Simulation summary

Task: estimate the DFT-PBE result for BaCaHfZrO6 [Pmmm].
Answer: calculated minimum direct band gap 3.438 eV

Task: estimate the MACE-MPA-0 (machine-learned potential) result for the barium strontium titanium oxide Ba2SrTi3O9 [Pmm2].
Answer: cell volume per atom 13 A^3/atom

Task: estimate the SCAN result for AgSbAsI [Pmc21] (remark: doubtful: it includes the strain energy of another functional's geometry).
Answer: E_f 0.2 eV atom⁻¹

Q: What does MACE-MPA-0 (machine-learned potential) give for Zn2ZrSiO6 [R3]?
A: The C44 is 89.71 GPa.